O at the (11-22)[1-100] symmetric tilt grain boundary in hcp Ru, interstitial, 4.23 solute atoms per nm² by DFT (r2SCAN) -> shortest O-Ru distance 1.93 Å, Bader charge of the O solute -1.03 e, expansion normal to the boundary, relative to the clean one 0.21 Å
α-Al₂O₃ (space group R-3c, rhombohedral), Au in an interstitial position (Auᵢ), total magnetic moment 1 μB for q = 0 and 0 μB for q = -1 by HISS (remark: one charge is never the lowest (negative U); such values missed their lab check) -> vertical emission energy if radiative (electron capture at charge 0) 1.64 eV, vertical photoionization energy (electron release from charge -1) 5.16 eV, vertical emission energy if radiative (hole capture at charge -1) 4.28 eV, vertical photoionization energy (hole release from charge 0) 7.80 eV
amorphous In-Ga-Zn oxide (In:Ga:Zn = 1:3:6), Ga atom (bonded to 4 O; 3.49 Å from the defect) at an O vacancy holding one H (charge +1; as H on metal; the missing O was bonded to 2 Ga and 2 Zn; nearest metals Ga at 1.8 Å, Ga at 2.3 Å, Zn at 2.3 Å, Zn at 2.5 Å and Zn at 3.2 Å) by LAK on r²SCAN geometries (remark: such values missed their lab check; a learned potential made the glass) -> quadrupole coupling C_Q of ⁷¹Ga -16.4 MHz
the aqueous oxidation of the Ge-H bond of Ge(SiH3)2F-H (a cluster model of SiGe) by H2O2, 3 further explicit waters, etchant at 1 mol/L, an alternative to the lowest path found, one-step oxidation by LC-ωPBE-D3(BJ)/SMD//B3LYP-D4 (remark: this method missed its lab check; ωB97M-V's barriers for Ge and SiGe are far above those from measured etch rates) -> Gibbs energy barrier at 25 °C (largest rise from the reactants or any minimum reached first) 188.7 kJ/mol
a free-standing (001) film of 10 cation layers cut from rutile (P42/mnm) TiO2, 2×2 cell, with 4 HCl taken up on each face per 84 Å² cell by r²SCAN+rVV10 (remark: not checked against measurements) -> surface stress along the cell's 9.17 Å edge (positive if tensile) -1.58 N/m, surface stress perpendicular to the cell's 9.17 Å edge (positive if tensile) -1.59 N/m, magnitude of the shear surface stress along the cell's 9.17 Å edge 0.03 N/m
V–Cd pair (neutral atoms, isolated), head-on approach along the lowest potential curve found, at the stated c.m. energy by scalar-relativistic PBE0 (remark: not checked against measurements) -> distance of closest approach (at 1 eV) 2.194 Å, distance of closest approach (at 3 eV) 1.980 Å, distance of closest approach (at 10 eV) 1.670 Å, distance of closest approach (at 30 eV) 1.384 Å, distance of closest approach (at 100 eV) 1.079 Å, distance of closest approach (at 300 eV) 0.827 Å
low-density amorphous InGaZnO₄ (5.53 g/cm³), O atom (bonded to 2 Ga and 1 Zn; 2.67 Å from the defect) at interstitial H (charge -1; as H on metal; nearest metals In at 1.8 Å, In at 2.3 Å, Ga at 3.2 Å, Zn at 3.5 Å and Ga at 3.5 Å) by HSE06 on r²SCAN geometries (remark: such values missed their lab check; a learned potential made the glass; usually not the lowest form at this charge) -> quadrupole coupling C_Q of ¹⁷O 5.19 MHz
amorphous In-Ga-Zn oxide (In:Ga:Zn = 5:1:6), O atom (of a hydroxyl; neighbours In at 2.15 Å (which has 6 O), In at 2.19 Å (6 O), In at 2.37 Å (5 O); H at 0.971 Å; 0.97 Å from the defect) at interstitial H (charge +1; as a hydroxyl; nearest metals In at 2.6 Å, In at 2.6 Å, In at 2.7 Å, In at 2.8 Å and Zn at 3.5 Å) by DFT (r2SCAN) (remark: not checked against measurements; a learned potential made the glass; includes a lasting rearrangement of the glass; without the cell's charged background, about 0.2 eV higher per unit of positive charge; with the core hole its sign may differ) -> initial-state O 1s binding-energy shift (relative to its element's mean in the defect-free film) 0.91 eV, initial-state O 1s binding-energy shift (relative to the same atom without the defect) 1.26 eV
5-layer stack of WSe2 in AbA CaC AbA BaB AbA stacking, bottom-up stacking notation, uppercase anions by rev-vdW-DF2 (remark: not checked against measurements) -> valence band maximum relative to the vacuum above -5.102 eV, conduction band minimum relative to the vacuum above -4.058 eV
amorphous In-Ga-Zn oxide (In:Ga:Zn = 4:2:3), Zn atom (bonded to 5 O; to 4 O without the defect; 3.63 Å from the defect) at interstitial H (charge -1; as a hydroxyl; nearest metals Ga at 2.2 Å, Zn at 2.2 Å, Ga at 2.5 Å, Zn at 2.6 Å and In at 3.1 Å) by DFT (r2SCAN) (remark: not checked against measurements; a learned potential made the glass; metals trap two of the electrons, and in HSE06 such forms are almost never as stable as charge +1; includes a lasting rearrangement of the glass; without the cell's charged background, about 0.2 eV higher per unit of positive charge; with the core hole its sign may differ) -> initial-state Zn 1s binding-energy shift (relative to its element's mean in the defect-free film) -0.13 eV, initial-state Zn 1s binding-energy shift (relative to the same atom without the defect) -0.15 eV
TiN(111), with a full layer of O in the places of the next N, and H on one O in three, surface O atom (bonded to 3 Ti, and to Ti of the adsorbate; 0.1 Å above the adsorbate-free surface's top heavy atom) beside intact adsorbed TiCl4, coverage 1.08 per nm² by r²SCAN ΔSCF on r²SCAN+rVV10 geometries (remark: its lab check passed, but had no case like this; an idealized termination) -> core-level O 1s binding energy (from the Fermi level, calibrated to one measured line) 531.27 eV
gaseous W(NH2)(OH)Cl4 by ωB97X-D3(BJ) -> dipole moment 3.44 D